First-principles data

Q: What does r2SCAN give for CoPdSi2 (P21)?
A: The average nearest-neighbor distance around Pd (CN = 13) is 2.657 angstrom.